Simulation summary

At the r2SCAN+rVV10 level, HoMo6S2Se6 (space group R-3, No. 148) shows a spin polarization of the current (negative for minority spin) of 0.0 %, an rms group velocity of electrons at the Fermi energy of 1.82 10⁵ m/s, a ħω_p (minimum over directions) of 0.97 eV, a ρλ of 49.6 10⁻¹⁶ Ω m², a resistivity–mean free path product along the most favorable axis of 24.6 10⁻¹⁶ Ω m² and a highest ρλ among the transport axes of 101.3 10⁻¹⁶ Ω m². According to r2SCAN+rVV10, In2MoS2 (space group P-3m1, No. 164) has a spin polarization of the current (negative for minority spin) of 0.0 %, an rms group velocity of electrons at the Fermi energy of 9.13 10⁵ m/s, a ρλ of 23.3 10⁻¹⁶ Ω m², a resistivity–mean free path product along the most favorable axis of 15.8 10⁻¹⁶ Ω m² and a highest Drude plasma frequency along any direction of 5.86 eV. According to r2SCAN+rVV10, Ge2NdPt2 (space group I4/mmm, No. 139) has a spin polarization of the current (negative for minority spin) of 0.0 %, an rms group velocity of electrons at the Fermi energy of 6.07 10⁵ m/s, a ħω_p (minimum over directions) of 4.73 eV, a ρλ of 11.9 10⁻¹⁶ Ω m², a resistivity–mean free path product along the most favorable axis of 9.4 10⁻¹⁶ Ω m² and a highest ρλ among the transport axes of 13.7 10⁻¹⁶ Ω m². According to r2SCAN, Ba3Ge3Sr2 (space group I-42m, No. 121) has a spin polarization of the current (negative for minority spin) of 0.0 %, a ħω_p (minimum over directions) of 0.55 eV, a highest Drude plasma frequency along any direction of 2.12 eV, a ρλ of 61.8 10⁻¹⁶ Ω m², a resistivity–mean free path product along the most favorable axis of 43.1 10⁻¹⁶ Ω m² and a highest ρλ among the transport axes of 464.8 10⁻¹⁶ Ω m². At the r2SCAN level, Zr2HI3Br3 (space group Amm2) shows a spin polarization of the current (negative for minority spin) of 0.0 %, a ħω_p (minimum over directions) of 0.09 eV, a largest r2SCAN plasma frequency ω_p over all directions of 2.93 eV, a ρλ of 83.6 10⁻¹⁶ Ω m², a resistivity–mean free path product along the most favorable axis of 28.0 10⁻¹⁶ Ω m² and an rms group velocity of electrons at the Fermi energy of 4.91 10⁵ m/s. At the r2SCAN level, RuY3 (space group Pnma, No. 62) shows a spin polarization of the current (negative for minority spin) of 0.0 %, a ħω_p (minimum over directions) of 1.68 eV, a highest Drude plasma frequency along any direction of 1.94 eV, a ρλ of 36.8 10⁻¹⁶ Ω m², a resistivity–mean free path product along the most favorable axis of 32.7 10⁻¹⁶ Ω m² and a highest ρλ among the transport axes of 45.7 10⁻¹⁶ Ω m². At the r2SCAN level, FeIr2Nb (space group P4/mmm, No. 123) shows a spin polarization of the current (negative for minority spin) of 0.0 %, a ħω_p (minimum over directions) of 4.39 eV, a highest Drude plasma frequency along any direction of 5.01 eV, a ρλ of 10.3 10⁻¹⁶ Ω m², a resistivity–mean free path product along the most favorable axis of 9.6 10⁻¹⁶ Ω m² and a highest ρλ among the transport axes of 12.0 10⁻¹⁶ Ω m². At the PBEsol level, Ag2BaCuTe3 (space group C2/m, No. 12) shows a spin polarization of the current (negative for minority spin) of 0.0 %. At the r2SCAN level, B2MnMo2 (space group P4/mbm, No. 127) shows a spin polarization of the current (negative for minority spin) of 0.0 %, a ħω_p (minimum over directions) of 3.10 eV, a highest Drude plasma frequency along any direction of 3.30 eV, a ρλ of 19.0 10⁻¹⁶ Ω m², a resistivity–mean free path product along the most favorable axis of 17.9 10⁻¹⁶ Ω m² and a highest ρλ among the transport axes of 19.5 10⁻¹⁶ Ω m². According to r2SCAN+rVV10, Be2CuPt (space group P4/mmm, No. 123) has a spin polarization of the current (negative for minority spin) of 0.0 %, an rms group velocity of electrons at the Fermi energy of 8.64 10⁵ m/s, a ħω_p (minimum over directions) of 6.26 eV, a ρλ of 11.1 10⁻¹⁶ Ω m², a resistivity–mean free path product along the most favorable axis of 9.5 10⁻¹⁶ Ω m² and a highest ρλ among the transport axes of 12.1 10⁻¹⁶ Ω m². According to r2SCAN, C3Sc2U (space group Immm, No. 71) has a spin polarization of the current (negative for minority spin) of 0.0 %. At the r2SCAN+rVV10 level, D022 hafnium trialuminide shows a spin polarization of the current (negative for minority spin) of 0.0 %, an rms group velocity of electrons at the Fermi energy of 7.57 10⁵ m/s, a ħω_p (minimum over directions) of 4.77 eV, a ρλ of 15.1 10⁻¹⁶ Ω m², a resistivity–mean free path product along the most favorable axis of 14.8 10⁻¹⁶ Ω m² and a highest ρλ among the transport axes of 15.9 10⁻¹⁶ Ω m². At the r2SCAN+rVV10 level, In5Ti2 (space group P4/mbm, No. 127) shows a spin polarization of the current (negative for minority spin) of 0.0 %, an rms group velocity of electrons at the Fermi energy of 3.32 10⁵ m/s, a ħω_p (minimum over directions) of 1.79 eV, a ρλ of 35.2 10⁻¹⁶ Ω m², a resistivity–mean free path product along the most favorable axis of 21.7 10⁻¹⁶ Ω m² and a highest ρλ among the transport axes of 51.0 10⁻¹⁶ Ω m². According to r2SCAN+rVV10, Cl2Lu2Rh (space group P-3m1, No. 164) has a spin polarization of the current (negative for minority spin) of -17 %, an rms group velocity of electrons at the Fermi energy of 3.52 10⁵ m/s, a ħω_p (minimum over directions) of 0.71 eV, a ρλ of 30.5 10⁻¹⁶ Ω m², a resistivity–mean free path product along the most favorable axis of 21.4 10⁻¹⁶ Ω m² and a highest ρλ among the transport axes of 206.6 10⁻¹⁶ Ω m². According to r2SCAN, pentatungsten trisilicide (space group I4/mcm, No. 140) has a spin polarization of the current (negative for minority spin) of 0.0 %, a ħω_p (minimum over directions) of 3.43 eV, a highest Drude plasma frequency along any direction of 3.73 eV, a ρλ of 15.9 10⁻¹⁶ Ω m², a resistivity–mean free path product along the most favorable axis of 15.2 10⁻¹⁶ Ω m² and a highest ρλ among the transport axes of 17.7 10⁻¹⁶ Ω m². According to r2SCAN+rVV10, Bi6BrNi (space group C2/m, No. 12) has a spin polarization of the current (negative for minority spin) of 0.0 %, an rms group velocity of electrons at the Fermi energy of 5.09 10⁵ m/s, a ħω_p (minimum over directions) of 1.20 eV, a ρλ of 45.6 10⁻¹⁶ Ω m², a resistivity–mean free path product along the most favorable axis of 19.2 10⁻¹⁶ Ω m² and a highest ρλ among the transport axes of 160.2 10⁻¹⁶ Ω m². At the r2SCAN level, Au2GaMg (space group Fm-3m, No. 225) shows a spin polarization of the current (negative for minority spin) of 0.0 %, a ħω_p (minimum over directions) of 7.88 eV, a highest Drude plasma frequency along any direction of 7.88 eV, a ρλ of 10.0 10⁻¹⁶ Ω m², a resistivity–mean free path product along the most favorable axis of 10.0 10⁻¹⁶ Ω m² and a highest ρλ among the transport axes of 10.0 10⁻¹⁶ Ω m². According to r2SCAN+rVV10, BiNaNb2S4 (space group R-3m, No. 166) has a spin polarization of the current (negative for minority spin) of 0.0 %. According to r2SCAN+rVV10, K2VMo5S6 (space group Pm) has a spin polarization of the current (negative for minority spin) of 0.0 %, an rms group velocity of electrons at the Fermi energy of 3.89 10⁵ m/s, a ħω_p (minimum over directions) of 0.25 eV, a ρλ of 63.1 10⁻¹⁶ Ω m², a resistivity–mean free path product along the most favorable axis of 21.6 10⁻¹⁶ Ω m² and a plasma frequency along the direction where it is highest of 3.26 eV. At the r2SCAN level, Ca2Ge3La3 (space group P6_3/mcm, No. 193) shows a spin polarization of the current (negative for minority spin) of 36 %, a ħω_p (minimum over directions) of 1.16 eV, a highest Drude plasma frequency along any direction of 1.35 eV, a ρλ of 120.3 10⁻¹⁶ Ω m², a resistivity–mean free path product along the most favorable axis of 117.8 10⁻¹⁶ Ω m² and a highest ρλ among the transport axes of 121.6 10⁻¹⁶ Ω m². According to r2SCAN+rVV10, BiLu5Pd2 (space group I4/mcm, No. 140) has a spin polarization of the current (negative for minority spin) of 0.0 %, an rms group velocity of electrons at the Fermi energy of 3.06 10⁵ m/s, a ħω_p (minimum over directions) of 2.07 eV, a ρλ of 33.8 10⁻¹⁶ Ω m², a resistivity–mean free path product along the most favorable axis of 29.2 10⁻¹⁶ Ω m² and a highest ρλ among the transport axes of 36.6 10⁻¹⁶ Ω m². According to r2SCAN+rVV10, palladium hydride (space group P6_3/mmc, No. 194) has a spin polarization of the current (negative for minority spin) of 0.0 %, an rms group velocity of electrons at the Fermi energy of 7.74 10⁵ m/s, a ħω_p (minimum over directions) of 6.51 eV, a ρλ of 8.7 10⁻¹⁶ Ω m², a resistivity–mean free path product along the most favorable axis of 8.7 10⁻¹⁶ Ω m² and a highest ρλ among the transport axes of 8.8 10⁻¹⁶ Ω m². According to r2SCAN, TiNb2Re (space group F-43m) has a spin polarization of the current (negative for minority spin) of 0.0 %, a ħω_p (minimum over directions) of 7.15 eV, a highest Drude plasma frequency along any direction of 7.15 eV, a ρλ of 5.6 10⁻¹⁶ Ω m², a resistivity–mean free path product along the most favorable axis of 5.6 10⁻¹⁶ Ω m² and a highest ρλ among the transport axes of 5.6 10⁻¹⁶ Ω m². At the r2SCAN+rVV10 level, Ca2LiN2Pt (space group Pmmm, No. 47) shows a spin polarization of the current (negative for minority spin) of 0.0 %, an rms group velocity of electrons at the Fermi energy of 8.62 10⁵ m/s, a ħω_p (minimum over directions) of 0.44 eV, a ρλ of 24.7 10⁻¹⁶ Ω m², a resistivity–mean free path product along the most favorable axis of 8.5 10⁻¹⁶ Ω m² and a plasma frequency along the direction where it is highest of 7.06 eV. At the r2SCAN level, Ag3KO4 (space group Pm-3n, No. 223) shows a spin polarization of the current (negative for minority spin) of 0.0 %, a ħω_p (minimum over directions) of 2.81 eV, a highest Drude plasma frequency along any direction of 2.81 eV, a ρλ of 21.3 10⁻¹⁶ Ω m², a resistivity–mean free path product along the most favorable axis of 21.3 10⁻¹⁶ Ω m² and a highest ρλ among the transport axes of 21.3 10⁻¹⁶ Ω m². At the r2SCAN level, CaCu (space group Cmcm, No. 63) shows a spin polarization of the current (negative for minority spin) of 0.0 %. According to r2SCAN, CsSe2Y3Zn4 (space group R-3m, No. 166) has a spin polarization of the current (negative for minority spin) of 0.0 %, a ħω_p (minimum over directions) of 0.36 eV, a highest Drude plasma frequency along any direction of 2.72 eV, a ρλ of 43.0 10⁻¹⁶ Ω m², a resistivity–mean free path product along the most favorable axis of 29.2 10⁻¹⁶ Ω m² and a highest ρλ among the transport axes of 777.5 10⁻¹⁶ Ω m². At the r2SCAN+rVV10 level, LaPtAl4Ge2 (space group R-3m) shows a spin polarization of the current (negative for minority spin) of 0.0 %, an rms group velocity of electrons at the Fermi energy of 7.04 10⁵ m/s, a ħω_p (minimum over directions) of 2.37 eV, a ρλ of 31.0 10⁻¹⁶ Ω m², a resistivity–mean free path product along the most favorable axis of 24.6 10⁻¹⁶ Ω m² and a highest ρλ among the transport axes of 64.5 10⁻¹⁶ Ω m². At the r2SCAN+rVV10 level, B2InTi2 (space group P-6m2, No. 187) shows a spin polarization of the current (negative for minority spin) of 0.0 %, an rms group velocity of electrons at the Fermi energy of 5.08 10⁵ m/s, a ħω_p (minimum over directions) of 2.17 eV, a ρλ of 19.0 10⁻¹⁶ Ω m², a resistivity–mean free path product along the most favorable axis of 14.9 10⁻¹⁶ Ω m² and a highest ρλ among the transport axes of 42.4 10⁻¹⁶ Ω m². According to r2SCAN, Al20N21Ti36 (space group P3m1, No. 156) has a spin polarization of the current (negative for minority spin) of 0.0 %, a ħω_p (minimum over directions) of 0.00 eV, a highest Drude plasma frequency along any direction of 3.81 eV, a ρλ of 20.3 10⁻¹⁶ Ω m², a resistivity–mean free path product along the most favorable axis of 13.5 10⁻¹⁶ Ω m² and an rms group velocity of electrons at the Fermi energy of 3.37 10⁵ m/s. At the r2SCAN level, Bi5CsRh3 (space group P6/mmm, No. 191) shows a spin polarization of the current (negative for minority spin) of 12 %, a ħω_p (minimum over directions) of 1.07 eV, a highest Drude plasma frequency along any direction of 1.79 eV, a ρλ of 53.3 10⁻¹⁶ Ω m², a resistivity–mean free path product along the most favorable axis of 41.9 10⁻¹⁶ Ω m² and a highest ρλ among the transport axes of 116.8 10⁻¹⁶ Ω m². According to r2SCAN, PdTe2 (space group P-3m1) has a spin polarization of the current (negative for minority spin) of 0.0 %, a ħω_p (minimum over directions) of 5.39 eV, a highest Drude plasma frequency along any direction of 5.89 eV, a ρλ of 13.0 10⁻¹⁶ Ω m², a resistivity–mean free path product along the most favorable axis of 12.5 10⁻¹⁶ Ω m² and a highest ρλ among the transport axes of 14.1 10⁻¹⁶ Ω m².